Relaxed structures from a DFT study of Ir on In's site in InP (F-43m)

They can include metastable forms and reference structures, such as a clean host or a free molecule. Learned potentials proposed many of the starting structures, and made any amorphous part.

A periodic cell (In127IrP128, charge -1, net moment 1 μB), relaxed in HSE06:
256
Lattice="-11.8044 11.8044 11.8044 11.8044 -11.8044 11.8044 11.8044 11.8044 -11.8044" pbc="T T T"
P 13.019 10.346 -10.346
In 9.003 11.822 -8.93
In 11.81 8.783 -8.782
P 7.384 7.374 -7.374
P 10.337 10.307 -7.353
P 7.449 13.26 -7.425
P 13.294 7.322 -7.322
In 11.8 5.866 -5.866
In 17.706 5.9 -5.9
In 8.852 8.85 -5.888
In 14.755 8.846 -5.891
In 5.946 11.812 -5.936
In 11.802 11.799 -5.894
P 7.359 4.418 -4.418
P 13.288 4.399 -4.399
P 4.43 7.388 -4.432
P 10.322 7.363 -4.41
P 7.379 10.332 -4.419
P 13.278 10.323 -4.414
P 4.448 13.275 -4.448
In 5.902 14.756 -2.954
In 5.866 2.947 -2.947
In 11.8 2.933 -2.933
In 17.755 2.933 -2.932
In 8.839 5.891 -2.941
In 14.77 5.886 -2.938
In 11.805 8.842 -2.943
In 5.901 8.857 -2.95
In 8.857 11.806 -2.946
P 7.342 1.468 -1.468
P 13.289 1.467 -1.467
P 19.253 1.468 -1.468
P 4.37 4.397 -1.469
P 10.316 4.413 -1.467
P 16.257 4.411 -1.471
P 7.355 7.362 -1.469
P 13.284 7.363 -1.47
P 4.423 10.333 -1.476
P 10.326 10.321 -1.47
P 7.376 13.283 -1.473
P 4.42 16.227 -1.478
In 5.835 0 0
In 11.8 0 0
In 17.766 0 0
In 2.819 2.902 -0.04
In 8.827 2.941 0.002
In 14.775 2.94 0.004
In 5.863 5.878 -0.004
In 11.802 5.888 0.002
In 8.843 8.84 -0.001
In 14.765 8.836 0.004
In 2.946 8.859 0.002
In 0 11.804 0
In 5.901 11.804 0
In 2.946 14.75 -0.001
In -0.003 17.699 0.006
In 5.863 17.731 0.004
In 2.818 20.707 0.041
P -1.203 1.313 1.314
P 7.342 -1.468 1.468
P 13.289 -1.467 1.467
P 19.253 -1.468 1.468
P 4.334 1.462 1.462
P 10.317 1.474 1.474
P 16.263 1.47 1.47
P 1.459 4.441 1.482
P 7.345 4.411 1.478
P 13.287 4.416 1.473
P -1.475 7.386 1.48
P 4.419 7.382 1.478
P 10.32 7.363 1.474
P 1.476 10.334 1.487
P 7.376 10.326 1.474
P 13.28 10.318 1.471
P -1.478 13.275 1.484
P 4.423 13.276 1.477
P 1.474 16.218 1.482
P 7.355 16.247 1.469
P -1.468 19.157 1.499
P 4.37 19.212 1.469
In 5.866 -2.947 2.947
In 11.8 -2.933 2.933
In 17.755 -2.932 2.933
In 2.818 -0.04 2.902
In 8.827 0.002 2.941
In 14.775 0.004 2.941
In -0.016 2.917 2.917
In 5.839 2.928 2.928
In 11.801 2.947 2.948
In 17.751 2.943 2.943
In 8.835 5.889 2.947
In 14.766 5.891 2.948
In 11.8 8.843 2.947
In 8.857 11.802 2.946
In 5.901 14.752 2.95
In -2.946 5.895 2.951
In 2.94 5.904 2.951
In -0.004 8.858 2.962
In 5.902 8.852 2.954
In -2.961 11.806 2.965
In 2.961 11.801 2.968
In 0.001 14.748 2.963
In -2.952 17.693 2.955
In 2.95 17.695 2.959
P 7.359 -4.418 4.418
P 13.288 -4.399 4.399
P 4.37 -1.469 4.397
P 10.316 -1.467 4.413
P 16.257 -1.471 4.411
P 1.459 1.482 4.441
P 7.345 1.477 4.412
P 13.287 1.473 4.416
P -1.468 4.417 4.418
P 4.414 4.43 4.43
P 10.323 4.424 4.424
P 16.252 4.415 4.415
P -4.426 7.375 4.426
P 1.477 7.387 4.438
P 7.379 7.378 4.43
P 13.282 7.367 4.418
P -1.484 10.331 4.442
P 4.448 10.334 4.448
P 10.329 10.325 4.418
P 1.479 13.274 4.442
P 7.379 13.277 4.419
P -1.482 16.215 4.442
P 4.43 16.221 4.432
In 11.8 -5.866 5.866
In 17.706 -5.9 5.9
In 8.839 -2.941 5.891
In 14.77 -2.939 5.887
In 5.863 -0.004 5.878
In 11.802 0.002 5.888
In 8.835 2.947 5.889
In 14.766 2.948 5.891
In -2.946 2.95 5.895
In 2.94 2.95 5.904
In -5.904 5.903 5.903
In -0.004 5.9 5.9
In 5.9 5.901 5.901
In 11.801 5.904 5.904
In -2.97 8.857 5.916
In 2.962 8.857 5.913
In 8.858 8.854 5.91
In 14.744 8.854 5.9
In -0.003 11.802 5.917
In 5.945 11.797 5.936
In -2.965 14.746 5.914
In 2.965 14.743 5.918
P 13.294 -7.322 7.322
P 7.384 -7.374 7.374
P 4.43 -4.432 7.388
P 10.322 -4.411 7.363
P 7.355 -1.469 7.362
P 13.283 -1.47 7.363
P -1.475 1.48 7.387
P 4.419 1.478 7.382
P 10.32 1.474 7.363
P -4.426 4.426 7.375
P 1.477 4.438 7.387
P 7.379 4.429 7.379
P 13.282 4.418 7.367
P -1.482 7.38 7.381
P 4.448 7.39 7.39
P 10.336 7.386 7.386
P 16.218 7.375 7.375
P -4.459 10.327 7.393
P 1.482 10.331 7.389
P 7.449 10.349 7.425
P 13.264 10.322 7.363
P -1.488 13.272 7.392
P 4.453 13.275 7.393
In 11.809 -8.782 8.782
In 14.755 -5.891 8.846
In 11.805 -2.944 8.842
In 8.843 -0.001 8.84
In 14.765 0.003 8.837
In 11.8 2.947 8.843
In 8.852 -5.889 8.85
In 5.901 -2.95 8.857
In 2.946 0.001 8.859
In -0.004 2.962 8.858
In 5.902 2.954 8.852
In -2.97 5.916 8.857
In 2.962 5.913 8.857
In 8.858 5.91 8.854
In 14.744 5.9 8.854
In -5.966 8.877 8.877
In -0.004 8.857 8.857
In 5.946 8.861 8.862
In 11.789 8.886 8.886
In -2.978 11.803 8.864
In 2.971 11.8 8.864
In 9.002 11.788 8.929
P 13.02 -10.345 10.346
P 10.337 -7.353 10.307
P 7.379 -4.419 10.332
P 13.278 -4.414 10.323
P 4.423 -1.476 10.333
P 10.326 -1.47 10.321
P 1.476 1.486 10.334
P 7.376 1.473 10.326
P 13.28 1.471 10.318
P -1.484 4.441 10.331
P 4.448 4.448 10.334
P 10.33 4.418 10.325
P -4.459 7.393 10.327
P 1.482 7.389 10.332
P 7.449 7.425 10.349
P 13.264 7.363 10.323
P -7.47 10.343 10.343
P -1.487 10.331 10.331
P 4.459 10.335 10.335
P 10.6 10.488 10.488
In 9.003 -8.931 11.822
In 5.946 -5.936 11.813
In 11.802 -5.894 11.799
In 8.857 -2.946 11.807
In 0 0 11.805
In 5.901 0 11.805
In 8.857 2.946 11.802
In -2.961 2.965 11.806
In 2.961 2.968 11.801
In -0.003 5.917 11.802
In 5.945 5.936 11.797
In -2.978 8.864 11.803
In 2.971 8.864 11.8
In 9.002 8.929 11.788
Ir -11.623 11.803 11.802
P 7.449 -7.426 13.26
P 4.449 -4.448 13.275
P 7.376 -1.473 13.283
P -1.478 1.484 13.275
P 4.423 1.476 13.276
P 1.479 4.442 13.274
P 7.379 4.419 13.277
P -1.488 7.392 13.272
P 4.453 7.393 13.276
In 0.001 2.963 14.748
In -2.965 5.914 14.746
In 2.965 5.918 14.743
In 5.902 -2.954 14.757
In 2.946 -0.001 14.75
In 5.901 2.95 14.752
P 4.42 -1.478 16.227
P 1.474 1.481 16.219
P 7.355 1.469 16.247
P -1.482 4.442 16.215
P 4.43 4.432 16.221
In -0.003 0.005 17.699
In 5.863 0.004 17.731
In -2.952 2.955 17.693
In 2.95 2.958 17.695
P -1.468 1.498 19.157
P 4.37 1.469 19.212
In 2.818 0.04 20.707

A periodic cell (In127IrP128, charge -1, net moment 3 μB), relaxed in HSE06:
256
Lattice="-11.8044 11.8044 11.8044 11.8044 -11.8044 11.8044 11.8044 11.8044 -11.8044" pbc="T T T"
In 11.828 8.907 -8.907
In 8.907 11.828 -8.907
P 7.379 7.379 -7.379
P 13.273 7.399 -7.398
P 10.331 10.332 -7.391
P 7.398 13.273 -7.398
In 5.904 5.904 -5.904
In 11.808 5.917 -5.916
In 8.861 8.862 -5.915
In 5.916 11.808 -5.916
P 7.374 4.425 -4.425
P 13.278 4.433 -4.433
P 4.425 7.375 -4.425
P 10.328 7.38 -4.43
P 7.38 10.328 -4.43
P 4.433 13.279 -4.433
In 11.805 2.955 -2.954
In 8.852 5.904 -2.954
In 14.758 5.901 -2.951
In 5.903 8.853 -2.954
In 11.805 8.855 -2.955
In 2.954 11.806 -2.954
In 8.854 11.806 -2.955
In 5.9 14.759 -2.951
In 17.72 2.943 -2.942
In 5.891 2.95 -2.95
In 2.95 5.892 -2.95
In 2.942 17.72 -2.942
P 7.373 1.475 -1.474
P 13.28 1.477 -1.476
P 19.196 1.473 -1.472
P 4.405 4.406 -1.468
P 10.327 4.427 -1.476
P 16.234 4.424 -1.476
P 1.474 7.373 -1.474
P 7.371 7.371 -1.474
P 13.28 7.377 -1.476
P 4.427 10.328 -1.476
P 10.327 10.327 -1.475
P 1.476 13.28 -1.476
P 7.377 13.281 -1.476
P 4.424 16.235 -1.476
P 1.472 19.196 -1.472
P 1.348 1.348 -1.348
Ir 0 0 0
In 5.886 0 0
In 11.804 0 0
In 17.721 0 0
In 2.897 2.897 -0.024
In 8.849 2.95 -0.001
In 14.759 2.95 0.002
In 0 5.887 0.001
In 5.887 5.888 -0.003
In 11.804 5.902 0
In 2.949 8.849 -0.001
In 8.849 8.85 -0.001
In 0 11.804 0
In 5.902 11.804 0
In 2.949 14.76 0.002
In 0 17.722 0
P 1.348 -1.348 1.349
P -1.349 1.348 1.349
P 7.373 -1.475 1.475
P 13.28 -1.477 1.477
P 19.196 -1.472 1.473
P 4.412 1.473 1.473
P 10.328 1.477 1.477
P 16.235 1.475 1.475
P 1.472 4.413 1.473
P 7.374 4.424 1.477
P 13.28 4.427 1.477
P -1.475 7.373 1.475
P 4.424 7.374 1.477
P 10.328 7.377 1.477
P 1.476 10.329 1.477
P 7.377 10.328 1.477
P -1.477 13.28 1.477
P 4.427 13.281 1.477
P 1.474 16.235 1.475
P -1.473 19.196 1.473
In 17.72 -2.942 2.943
In 2.897 -0.024 2.898
In -0.025 2.897 2.898
In 5.888 2.943 2.943
In 2.942 5.889 2.943
In -2.943 17.72 2.943
In 5.891 -2.95 2.951
In 11.805 -2.955 2.955
In 8.849 -0.001 2.95
In 14.759 0.001 2.95
In 11.803 2.955 2.955
In 17.716 2.95 2.951
In -2.951 5.892 2.951
In 8.85 5.901 2.952
In 14.756 5.904 2.955
In -0.002 8.849 2.95
In 5.9 8.85 2.952
In 11.802 8.855 2.956
In -2.955 11.806 2.955
In 2.954 11.803 2.955
In 8.854 11.803 2.956
In 0.001 14.76 2.95
In 5.903 14.756 2.955
In 2.95 17.717 2.951
P 7.374 -4.425 4.426
P 13.278 -4.433 4.434
P 4.405 -1.469 4.406
P 10.327 -1.476 4.428
P 16.234 -1.476 4.425
P 1.472 1.473 4.413
P 7.374 1.476 4.425
P 13.28 1.476 4.427
P -1.469 4.406 4.406
P 4.425 4.425 4.426
P 10.33 4.433 4.434
P 16.234 4.425 4.426
P -4.426 7.375 4.426
P 1.476 7.374 4.425
P 7.379 7.379 4.43
P 13.28 7.38 4.431
P -1.477 10.328 4.428
P 4.433 10.33 4.434
P 10.329 10.33 4.431
P -4.434 13.279 4.434
P 1.476 13.281 4.428
P 7.38 13.281 4.431
P -1.477 16.235 4.425
P 4.425 16.234 4.426
In 5.904 -5.904 5.905
In 11.808 -5.917 5.917
In 2.95 -2.95 5.892
In 8.852 -2.954 5.904
In 14.758 -2.952 5.901
In 0 0 5.887
In 5.887 -0.004 5.888
In 11.804 0 5.903
In 2.942 2.943 5.889
In -2.951 2.95 5.892
In 8.85 2.952 5.901
In 14.756 2.954 5.904
In -5.905 5.904 5.905
In -0.004 5.888 5.888
In 5.9 5.9 5.901
In 11.8 5.917 5.917
In -2.955 8.853 5.904
In 2.951 8.85 5.901
In 8.854 8.854 5.913
In -5.917 11.808 5.917
In 0 11.804 5.903
In 5.916 11.801 5.917
In -2.952 14.759 5.901
In 2.954 14.756 5.904
P 7.379 -7.379 7.38
P 13.273 -7.399 7.399
P 4.425 -4.425 7.375
P 10.328 -4.43 7.381
P 1.474 -1.475 7.374
P 7.371 -1.474 7.372
P 13.28 -1.476 7.378
P -1.475 1.475 7.374
P 4.424 1.476 7.374
P 10.328 1.476 7.378
P -4.426 4.425 7.375
P 1.476 4.424 7.374
P 7.379 4.43 7.38
P 13.28 4.43 7.381
P -7.38 7.379 7.38
P -1.475 7.371 7.372
P 4.429 7.379 7.38
P 10.335 7.399 7.399
P -4.431 10.328 7.381
P 1.476 10.328 7.378
P 7.398 10.336 7.399
P -7.399 13.273 7.399
P -1.477 13.281 7.378
P 4.43 13.281 7.381
In 2.949 -0.001 8.85
In -0.002 2.95 8.85
In 11.828 -8.907 8.908
In 8.861 -5.916 8.862
In 5.903 -2.954 8.853
In 11.805 -2.955 8.855
In 8.849 -0.001 8.85
In 5.9 2.952 8.85
In 11.802 2.955 8.855
In -2.955 5.904 8.853
In 2.951 5.901 8.85
In 8.854 5.913 8.855
In -0.002 8.85 8.85
In -5.916 8.862 8.862
In 5.912 8.854 8.855
In 11.78 8.907 8.908
In -8.908 11.828 8.908
In -2.956 11.806 8.855
In 2.955 11.803 8.855
In 8.907 11.78 8.908
P 10.332 -7.392 10.333
P 7.38 -4.43 10.328
P 4.427 -1.476 10.328
P 10.327 -1.476 10.328
P 1.476 1.477 10.329
P 7.377 1.476 10.329
P -1.477 4.427 10.328
P 4.433 4.433 10.331
P 10.329 4.431 10.33
P -4.431 7.38 10.328
P 1.476 7.377 10.329
P 7.398 7.399 10.336
P -7.392 10.332 10.332
P -1.476 10.328 10.328
P 4.43 10.33 10.33
P 10.456 10.456 10.457
In 8.907 -8.907 11.829
In 5.916 -5.917 11.809
In 2.954 -2.955 11.806
In 8.854 -2.955 11.806
In 0 0 11.805
In 5.902 0 11.805
In -2.955 2.955 11.806
In 2.954 2.955 11.804
In 8.854 2.955 11.803
In -5.917 5.917 11.809
In 0 5.902 11.805
In 5.916 5.917 11.801
In -8.908 8.907 11.829
In -2.956 8.855 11.806
In 2.955 8.855 11.803
In 8.907 8.907 11.781
P 7.398 -7.399 13.274
P 4.433 -4.433 13.279
P 1.476 -1.477 13.281
P 7.377 -1.476 13.281
P -1.477 1.477 13.281
P 4.427 1.476 13.281
P -4.434 4.433 13.279
P 1.476 4.427 13.281
P 7.38 4.43 13.281
P -7.399 7.399 13.274
P -1.477 7.377 13.281
P 4.43 7.38 13.281
In 5.9 -2.952 14.759
In 2.949 0.002 14.76
In 0.001 2.95 14.76
In 5.903 2.954 14.757
In -2.952 5.901 14.759
In 2.954 5.904 14.757
P 4.424 -1.476 16.235
P 1.474 1.475 16.236
P -1.477 4.424 16.235
P 4.425 4.425 16.234
In 2.942 -2.943 17.72
In 0 0 17.722
In -2.943 2.943 17.72
In 2.95 2.95 17.717
P 1.472 -1.472 19.196
P -1.473 1.473 19.196

A periodic cell (In127IrP128, charge +1, net moment 1 μB), relaxed in DD-r2SCAN (10.3% exact exchange):
256
Lattice="-11.784 11.784 11.784 11.784 -11.784 11.784 11.784 11.784 -11.784" pbc="T T T"
P 10.313 10.313 -7.375
In 5.888 5.888 -5.888
In 8.834 8.835 -5.896
P 7.365 4.419 -4.418
P 13.255 4.438 -4.438
P 4.418 7.366 -4.418
P 10.313 7.37 -4.425
P 7.369 10.314 -4.425
P 4.438 13.255 -4.438
In 11.785 2.959 -2.956
In 14.728 5.899 -2.952
In 2.958 11.785 -2.956
In 5.898 14.729 -2.952
In 5.898 2.947 -2.941
In 17.669 2.951 -2.948
In 2.946 5.899 -2.941
In 8.84 5.894 -2.948
In 5.894 8.841 -2.949
In 11.785 8.84 -2.946
In 8.84 11.785 -2.946
In 2.951 17.67 -2.949
P 7.375 1.476 -1.473
P 13.252 1.48 -1.477
P 19.139 1.466 -1.466
P 4.425 4.425 -1.477
P 10.315 4.425 -1.475
P 16.201 4.421 -1.474
P 1.475 7.376 -1.474
P 7.368 7.368 -1.476
P 13.258 7.367 -1.473
P 4.425 10.315 -1.475
P 10.312 10.312 -1.473
P 1.48 13.252 -1.477
P 7.366 13.259 -1.473
P 4.42 16.201 -1.474
P 1.465 19.14 -1.466
P 1.386 1.387 -1.273
In 5.911 0.005 0.003
In 11.783 0 -0.001
In 2.97 2.971 0.019
In 8.846 2.951 0.001
In 14.722 2.951 0
In 0.005 5.911 0.003
In 5.899 5.899 0.006
In 11.785 5.897 0.001
In 2.951 8.847 0.001
In 8.84 8.84 0.002
In -0.001 11.784 -0.001
In 5.896 11.785 0.001
In 2.95 14.723 0
P 1.293 -1.293 1.291
P -1.294 1.294 1.291
P 7.373 -1.474 1.472
P 13.251 -1.478 1.477
P 4.436 1.484 1.467
P 10.316 1.478 1.477
P 16.194 1.475 1.472
P 1.484 4.437 1.467
P 7.373 4.425 1.475
P 13.255 4.425 1.478
P 4.425 7.374 1.475
P 10.313 7.369 1.476
P 1.478 10.316 1.477
P 7.369 10.314 1.476
P -1.479 13.252 1.477
P 4.425 13.256 1.478
P 1.474 16.195 1.472
In 5.885 -2.937 2.937
In 2.905 0.032 2.882
In 8.845 0 2.946
In 14.722 0 2.946
In 20.662 -0.032 2.882
In 0.031 2.906 2.882
In 17.682 2.937 2.937
In -2.938 5.885 2.937
In 0 8.846 2.946
In 11.786 8.84 2.949
In 8.84 11.787 2.949
In -0.001 14.722 2.946
In 2.937 17.683 2.937
In -0.032 20.662 2.882
In 11.784 -2.957 2.956
In 5.906 2.956 2.954
In 11.783 2.957 2.956
In 2.956 5.906 2.954
In 8.844 5.899 2.953
In 14.732 5.893 2.951
In 5.899 8.844 2.953
In -2.957 11.784 2.956
In 2.956 11.784 2.956
In 5.892 14.733 2.951
P 7.355 -4.414 4.413
P 13.253 -4.434 4.437
P 4.374 -1.46 4.367
P 10.312 -1.476 4.421
P 16.199 -1.471 4.418
P 1.47 1.471 4.409
P 7.368 1.471 4.418
P 13.255 1.476 4.421
P 19.193 1.46 4.367
P -1.46 4.375 4.367
P 4.422 4.423 4.419
P 10.314 4.434 4.437
P 16.212 4.414 4.413
P -4.414 7.355 4.413
P 1.471 7.369 4.418
P 7.37 7.371 4.429
P 13.258 7.371 4.43
P -1.476 10.313 4.421
P 4.434 10.314 4.437
P 10.313 10.313 4.425
P -4.435 13.254 4.437
P 1.475 13.255 4.421
P 7.37 13.259 4.43
P -1.472 16.199 4.418
P 4.413 16.213 4.413
P 1.459 19.193 4.367
In 5.888 -5.888 5.888
In 11.78 -5.911 5.916
In 2.936 -2.936 5.874
In 8.832 -2.945 5.888
In 14.727 -2.946 5.895
In -0.001 0 5.89
In 5.867 0.002 5.864
In 11.783 0 5.892
In 17.7 -0.002 5.864
In -2.937 2.937 5.874
In 2.948 2.949 5.888
In 8.839 2.946 5.895
In 14.735 2.945 5.888
In -5.889 5.888 5.888
In 0.001 5.868 5.864
In 5.895 5.896 5.896
In 11.786 5.911 5.916
In -2.946 8.833 5.889
In 2.946 8.84 5.895
In 8.843 8.843 5.902
In -5.912 11.781 5.916
In -0.001 11.784 5.892
In 5.911 11.787 5.916
In -2.947 14.728 5.895
In 2.944 14.735 5.888
In -0.002 17.7 5.864
P 7.345 -1.471 7.346
P -1.472 7.346 7.346
P 7.362 -7.363 7.368
P 13.255 -7.396 7.406
P 4.41 -4.411 7.351
P 10.309 -4.417 7.367
P 1.471 -1.472 7.36
P 13.258 -1.47 7.365
P -1.472 1.472 7.36
P 4.414 1.47 7.359
P 10.309 1.47 7.365
P -4.411 4.411 7.351
P 1.47 4.414 7.359
P 7.365 4.418 7.366
P 13.258 4.417 7.367
P -7.363 7.363 7.368
P 4.418 7.365 7.366
P 10.312 7.396 7.406
P -4.418 10.309 7.368
P 1.47 10.309 7.365
P 7.396 10.312 7.406
P -7.397 13.256 7.406
P -1.471 13.259 7.365
P 4.417 13.259 7.368
In 8.832 -5.886 8.835
In 5.885 -2.945 8.832
In 11.781 -2.938 8.838
In 2.943 -0.001 8.838
In 8.825 -0.001 8.827
In -0.002 2.944 8.838
In 5.889 2.943 8.835
In 11.785 2.938 8.838
In -2.945 5.885 8.832
In 2.943 5.89 8.835
In 8.837 5.885 8.843
In -5.886 8.833 8.835
In -0.002 8.825 8.828
In 5.885 8.837 8.843
In -2.939 11.782 8.838
In 2.938 11.786 8.838
In 11.778 -8.867 8.892
In 11.789 8.867 8.892
In -8.868 11.778 8.892
In 8.867 11.79 8.892
P 10.318 -7.356 10.318
P 7.362 -4.417 10.31
P 4.417 -1.475 10.311
P 10.303 -1.468 10.307
P 1.471 1.472 10.311
P 7.358 1.469 10.309
P -1.475 4.417 10.311
P 4.415 4.416 10.308
P 10.308 4.408 10.31
P -4.418 7.363 10.31
P 1.468 7.359 10.309
P 7.358 7.358 10.306
P -7.356 10.318 10.318
P -1.469 10.304 10.307
P 4.408 10.308 10.31
P 10.397 10.397 10.511
In 8.879 -8.879 11.751
In 5.913 -5.913 11.781
In 2.954 -2.955 11.786
In 8.833 -2.939 11.784
In -0.001 0 11.787
In 5.887 -0.001 11.785
In 2.943 2.944 11.786
In 8.832 2.937 11.785
In -2.955 2.955 11.786
In -5.914 5.913 11.781
In -0.002 5.887 11.785
In 5.884 5.885 11.789
In 11.778 5.873 11.787
In -2.939 8.833 11.784
In 2.937 8.833 11.785
In 8.813 8.813 11.803
In -8.88 8.879 11.751
In 5.872 11.779 11.787
P 7.408 -7.408 13.247
P -7.409 7.408 13.247
P 4.434 -4.435 13.258
P 10.309 -4.411 13.256
P 1.477 -1.477 13.257
P 7.358 -1.472 13.262
P -1.478 1.477 13.257
P 4.414 1.47 13.26
P -4.435 4.435 13.257
P 1.47 4.415 13.26
P 7.358 4.41 13.259
P 10.299 7.347 13.251
P -1.472 7.359 13.262
P 4.41 7.359 13.259
P 7.347 10.3 13.251
In 5.89 -2.949 14.735
In 2.943 -0.003 14.733
In -0.003 2.944 14.733
In 5.884 2.94 14.737
In -2.949 5.891 14.735
In 2.939 5.885 14.737
In 8.827 5.878 14.738
In 5.877 8.827 14.738
P 4.413 -1.475 16.214
P 1.47 1.471 16.209
P -1.475 4.413 16.214
P 4.413 4.413 16.213
P 7.361 7.361 16.203
In 2.942 -2.943 17.692
In -0.001 0 17.681
In -2.943 2.943 17.692
In 2.94 2.941 17.686
P 1.462 -1.463 19.178
P -1.463 1.463 19.178
Ir -0.001 0 23.494
